First-principles data

1. the reaction MoO(OH)Br2* → MoOBr2* + OH* on Si-terminated tetragonal MoSi2(112): harmonic transition-state theory on r²SCAN+rVV10//rev-vdW-DF2 (remark: the same calculation in rev-vdW-DF2 missed its lab check on barriers; the surface itself rearranges) log10 of the forward rate constant in s⁻¹ at 200 °C 11.6, log10 of the forward rate constant in s⁻¹ at 300 °C 11.8, log10 of the forward rate constant in s⁻¹ at 400 °C 12.0, log10 of the reverse rate constant in s⁻¹ at 300 °C, per site at unit coverages 4.1
2. reaction Rh(cod)(Cp)* → Rh(cyclo[CCHCHCHCH])(cod)* + H* on Rh(111) precovered with 1.3 (Cp) per nm², 1.57 nm² cell, cod: 1,5-cyclooctadiene: harmonic transition-state theory on rev-vdW-DF2 (remark: this method missed its lab check on clean surfaces' barriers; may be too fast, as any rise to the separated fragments isn't counted) log10 of the forward rate constant in s⁻¹ at 200 °C 11.1, log10 of the forward rate constant in s⁻¹ at 300 °C 11.4, log10 of the forward rate constant in s⁻¹ at 400 °C 11.6
3. the reaction CH3NC(C)O* → CH3NCO* + C* on Ru(10-11): harmonic transition-state theory on RPBE//rev-vdW-DF2 log10 of the forward rate constant in s⁻¹ at 200 °C 6.4, log10 of the forward rate constant in s⁻¹ at 300 °C 7.6, log10 of the forward rate constant in s⁻¹ at 400 °C 8.4, log10 of the reverse rate constant in s⁻¹ at 300 °C, per site at unit coverages 1.9
4. dissociation of adsorbed SiH2CH3 into SiHCH3* and H* on Si-terminated Mo5Si3(110): harmonic transition-state theory on r²SCAN+rVV10//rev-vdW-DF2 (remark: the same calculation in rev-vdW-DF2 missed its lab check on barriers; the barrier may be too low, as DFT didn't follow the whole path) log10 of the forward rate constant in s⁻¹ at 200 °C 6.9, log10 of the forward rate constant in s⁻¹ at 300 °C 8.0, log10 of the forward rate constant in s⁻¹ at 400 °C 8.7, log10 of the reverse rate constant in s⁻¹ at 300 °C, per site at unit coverages 6.7
5. MoO2Cl2* dissociation to MoO2Cl* + Cl* on O/Mo(110) with 10.7 O atoms/nm², in-plane cell area 1.12 nm²: harmonic transition-state theory on r²SCAN+rVV10//rev-vdW-DF2 (remark: the same calculation in rev-vdW-DF2 missed its lab check on clean surfaces' barriers; the layer rearranges into a higher form than its reference, and a lower one may exist; an adsorbed state may be short-lived; it may split as it lands; the layer has a lower arrangement that the search missed; the barrier may be far too high, as the path may not begin at the reactant's lowest pose; no saddle was found on the path; may be too fast, as any rise to the separated fragments isn't counted) log10 of the forward rate constant in s⁻¹ at 200 °C 1.3, log10 of the forward rate constant in s⁻¹ at 300 °C 3.4, log10 of the forward rate constant in s⁻¹ at 400 °C 4.8
6. dissociation of adsorbed CHNH2 into adsorbed CNH2 and an adsorbed H atom on Al-terminated γ-TiAl(110): harmonic transition-state theory on rev-vdW-DF2 (remark: this method missed its lab check on barriers) log10 of the forward rate constant in s⁻¹ at 200 °C 11.2, log10 of the forward rate constant in s⁻¹ at 300 °C 11.6, log10 of the forward rate constant in s⁻¹ at 400 °C 11.9, log10 of the reverse rate constant in s⁻¹ at 300 °C, per site at unit coverages 5.1
7. CHNH* dissociation to CNH* + H* on Si-terminated IrSi(011) (cell axes ordered b < a < c): harmonic transition-state theory on rev-vdW-DF2 (remark: this method missed its lab check on barriers) log10 of the forward rate constant in s⁻¹ at 200 °C 2.1, log10 of the forward rate constant in s⁻¹ at 300 °C 4.1, log10 of the forward rate constant in s⁻¹ at 400 °C 5.5, log10 of the reverse rate constant in s⁻¹ at 300 °C, per site at unit coverages 6.9
8. reaction Al(CH3)3* → Al(CH3)2* + CH3* on Al-terminated RuAl(100) precovered with 1.9 tmm per nm², 1.07 nm² cell, tmm: trimethylenemethane: harmonic transition-state theory on RPBE//rev-vdW-DF2 (remark: may be too fast, as any rise to the separated fragments isn't counted) log10 of the forward rate constant in s⁻¹ at 200 °C 1.0, log10 of the forward rate constant in s⁻¹ at 300 °C 3.0, log10 of the forward rate constant in s⁻¹ at 400 °C 4.5, log10 of the reactive sticking probability at 300 °C, assuming no blocking by the layer -15.3
9. elementary step C6H6* + O* → cyclo-CCHCHCHCHCH* + OH* over Ir(111): harmonic transition-state theory on optB88-vdW//rev-vdW-DF2 (remark: the same calculation in rev-vdW-DF2 missed its lab check on barriers) lg(kf/s⁻¹) at 200 °C, site-normalised, unit coverages -5.2, lg(kf/s⁻¹) at 300 °C, site-normalised, unit coverages -1.9, lg(kf/s⁻¹) at 400 °C, site-normalised, unit coverages 0.4, log10 of the reverse rate constant in s⁻¹ at 300 °C, per site at unit coverages 5.0
10. ring cleavage of surface-bound cyclo[CCCH2CH2CH(O)CH] to give the open-chain species CCH2CH2CH(O)CHC* on W(110): harmonic transition-state theory on rev-vdW-DF2 (remark: this method missed its lab check on barriers) log10 of the forward rate constant in s⁻¹ at 200 °C 5.1, log10 of the forward rate constant in s⁻¹ at 300 °C 6.5, log10 of the forward rate constant in s⁻¹ at 400 °C 7.5, log10(k_−1/s⁻¹), reverse step, T = 300 °C 2.9
11. the reaction Ta(NH2)(HI)I3* → Ta(NH2)I3* + HI* on N-terminated ε-TaN(10-11): harmonic transition-state theory on r²SCAN+rVV10//rev-vdW-DF2 (remark: the same calculation in rev-vdW-DF2 missed its lab check on barriers; further bonds break past the saddle) log10 of the forward rate constant in s⁻¹ at 200 °C 10.1, log10 of the forward rate constant in s⁻¹ at 300 °C 10.5, log10 of the forward rate constant in s⁻¹ at 400 °C 10.8, log10 of the reverse rate constant in s⁻¹ at 300 °C, per site at unit coverages -0.3
12. dissociation of adsorbed SiFI into SiI* and F* on Si-terminated CoSi2(111): harmonic transition-state theory on rev-vdW-DF2 (remark: this method missed its lab check on barriers) log10 of the forward rate constant in s⁻¹ at 200 °C 3.9, log10 of the forward rate constant in s⁻¹ at 300 °C 5.4, log10 of the forward rate constant in s⁻¹ at 400 °C 6.5, log10 of the reverse rate constant in s⁻¹ at 300 °C, per site at unit coverages 6.6
13. reaction Ti(N(CH3)2)2(Cp)* → Ti(N(CH3)2)2* + (Cp)* on Si-terminated C49-TiSi2(021) (axes a < c < b): harmonic transition-state theory on r²SCAN+rVV10//rev-vdW-DF2 (remark: the same calculation in rev-vdW-DF2 missed its lab check on barriers; only an estimate, as no saddle converged) log10 of the forward rate constant in s⁻¹ at 200 °C -2.6, log10 of the forward rate constant in s⁻¹ at 300 °C 0.1, log10 of the forward rate constant in s⁻¹ at 400 °C 2.1, log10 of the reverse rate constant in s⁻¹ at 300 °C, per site at unit coverages 0.9
14. surface reaction SiHCH3_ads → CH3_ads + SiH_ads on NbSi2(10-12), Si termination: harmonic transition-state theory on r²SCAN+rVV10//rev-vdW-DF2 (remark: the same calculation in rev-vdW-DF2 missed its lab check on barriers) log10 of the forward rate constant in s⁻¹ at 200 °C 0.5, log10 of the forward rate constant in s⁻¹ at 300 °C 2.7, log10 of the forward rate constant in s⁻¹ at 400 °C 4.2, log10 of the reverse rate constant in s⁻¹ at 300 °C, per site at unit coverages 1.3
15. dissociation of adsorbed SiHBr into SiH* and Br* on Si-terminated Mo3Si(110): harmonic transition-state theory on rev-vdW-DF2 (remark: this method missed its lab check on barriers) log10 of the forward rate constant in s⁻¹ at 200 °C 10.6, log10 of the forward rate constant in s⁻¹ at 300 °C 11.1, log10 of the forward rate constant in s⁻¹ at 400 °C 11.4, log10 of the reverse rate constant in s⁻¹ at 300 °C, per site at unit coverages 10.0
16. HCN* dissociation to CH* + N* on Si-terminated PtSi(011) (cell axes ordered b < a < c): harmonic transition-state theory on optB88-vdW//rev-vdW-DF2 (remark: the same calculation in rev-vdW-DF2 missed its lab check on barriers; the surface itself rearranges; a much lower path may exist) log10 of the forward rate constant in s⁻¹ at 200 °C -7.3, log10 of the forward rate constant in s⁻¹ at 300 °C -3.8, log10 of the forward rate constant in s⁻¹ at 400 °C -1.3, log10 of the reaction probability per incident gas molecule at 300 °C -11.0
17. the reaction H2* → 2 H* on Al-terminated θ-CuAl2(001) precovered with 9.6 Cl per nm², 1.46 nm² cell: harmonic transition-state theory on RPBE//rev-vdW-DF2 (remark: the surface itself rearranges; the layer has a lower arrangement that the search missed; the saddle has no imaginary mode on a rigid slab; may include a further rebuilding of the surface; DFT didn't follow the whole path) log10 of the forward rate constant in s⁻¹ at 200 °C -1.7, log10 of the forward rate constant in s⁻¹ at 300 °C 0.4, log10 of the forward rate constant in s⁻¹ at 400 °C 1.8, log10 of the reverse rate constant in s⁻¹ at 300 °C, per site at unit coverages 2.1
18. elementary step *HF → *F + *H on the Al/Ir-terminated (110) surface of IrAl: harmonic transition-state theory on RPBE//rev-vdW-DF2 log10 of the forward rate constant in s⁻¹ at 200 °C 12.1, log10 of the forward rate constant in s⁻¹ at 300 °C 12.1, log10 of the forward rate constant in s⁻¹ at 400 °C 12.1, log10 of the reverse rate constant in s⁻¹ at 300 °C, per site at unit coverages 3.3, log10 of the reaction probability per incident gas molecule at 300 °C -2.6
19. reaction Si2H6* + Cl* → SiH3SiH2* + HCl* on Si-terminated TaSi2(10-12): harmonic transition-state theory on rev-vdW-DF2 (remark: this method missed its lab check on barriers; an adsorbate has partly split; a lower path, on which other bonds change too, may exist) lg(kf/s⁻¹) at 200 °C, site-normalised, unit coverages -7.0, lg(kf/s⁻¹) at 300 °C, site-normalised, unit coverages -3.2, lg(kf/s⁻¹) at 400 °C, site-normalised, unit coverages -0.5
20. the reaction C2* → 2 C* on Ru/Si-terminated CsCl-type RuSi(110): harmonic transition-state theory on r²SCAN+rVV10//rev-vdW-DF2 (remark: the same calculation in rev-vdW-DF2 missed its lab check on barriers; the surface itself rearranges; only an estimate, as no saddle converged) log10 of the forward rate constant in s⁻¹ at 200 °C -0.5, log10 of the forward rate constant in s⁻¹ at 300 °C 1.9, log10 of the forward rate constant in s⁻¹ at 400 °C 3.5, log10 of the reverse rate constant in s⁻¹ at 300 °C, per site at unit coverages 0.6
21. the reaction Co(CH3CH(CH2)NC(CH3)NCH(CH3)CH3)(iPr-amd)* → Co(iPr-amd)* + CH3CH(CH2)NC(CH3)NCH(CH3)CH3* on Al/Co-terminated CoAl(110), iPr-amd: N,N'-diisopropylacetamidinate: harmonic transition-state theory on rev-vdW-DF2 (remark: this method missed its lab check on barriers; the program warned about an electronic state) log10 of the forward rate constant in s⁻¹ at 200 °C 2.8, log10 of the forward rate constant in s⁻¹ at 300 °C 4.5, log10 of the forward rate constant in s⁻¹ at 400 °C 5.7, log10 of the reverse rate constant in s⁻¹ at 300 °C, per site at unit coverages -4.1
22. the reaction Al(CH3CH(CH2)CH3)2(CH3O)* → Al(CH3CH(CH2)CH3)2* + CH3O* on Al-terminated Al3Ta(110): harmonic transition-state theory on rev-vdW-DF2 (remark: this method missed its lab check on barriers; a bond is so stretched that an adsorbate may be little more than its pieces) log10 of the forward rate constant in s⁻¹ at 200 °C 3.9, log10 of the forward rate constant in s⁻¹ at 300 °C 5.4, log10 of the forward rate constant in s⁻¹ at 400 °C 6.5
23. dissociation of adsorbed CH3NCH2 into CH3NCH* and H* on Si-terminated NiSi2(111): harmonic transition-state theory on r²SCAN+rVV10//rev-vdW-DF2 (remark: the same calculation in rev-vdW-DF2 missed its lab check on barriers) log10 of the forward rate constant in s⁻¹ at 200 °C 4.6, log10 of the forward rate constant in s⁻¹ at 300 °C 6.1, log10 of the forward rate constant in s⁻¹ at 400 °C 7.1, log10 of the reverse rate constant in s⁻¹ at 300 °C, per site at unit coverages 7.4, log10 of the reaction probability per incident gas molecule at 300 °C 0.0
24. CH3OH(ads) → CH3O(ads) + H(ads) on Ni-terminated δ-Ni2Si(100) (axes b < a < c): harmonic transition-state theory on rev-vdW-DF2 (remark: this method missed its lab check on barriers) log10 of the forward rate constant in s⁻¹ at 200 °C 4.6, log10 of the forward rate constant in s⁻¹ at 300 °C 5.9, log10 of the forward rate constant in s⁻¹ at 400 °C 6.9, log10 of the reverse rate constant in s⁻¹ at 300 °C, per site at unit coverages 3.0, log10 of the reaction probability per incident gas molecule at 300 °C -3.3
25. surface reaction CH2CC(ads) → CH2C(ads) + C(ads) on Mo/N-terminated β-Mo2N(001): harmonic transition-state theory on r²SCAN+rVV10//rev-vdW-DF2 (remark: the same calculation in rev-vdW-DF2 missed its lab check on barriers; the program warned about an electronic state) log10 of the forward rate constant in s⁻¹ at 200 °C -5.1, log10 of the forward rate constant in s⁻¹ at 300 °C -1.7, log10 of the forward rate constant in s⁻¹ at 400 °C 0.7